Compound; Case; Method; Remark; Mean effective coordination number of Be; Mean bond length of Be [Å]; Mean Bader charge of Be [e]; Shortest distance from Be to O vacancy [Å]; Mean change in the bond vectors far from the dopants [Å]
a free-standing (001) film of 6 cation layers cut from polar orthorhombic (Pca21) HfO2; polar axis c, 1×2 cell, with 2 × (OH⁻ added on the positive face and H⁺ added on the negative face), doped with 1 Be for Hf and 1 O vacancy per 52 Å² cell, dopants in the outermost cation layer at the polarization's positive face; r2SCAN+rVV10; "not checked against measurements; includes a lasting rearrangement of the host"; 3.0; 1.574; 1.73; 2.53; 0.01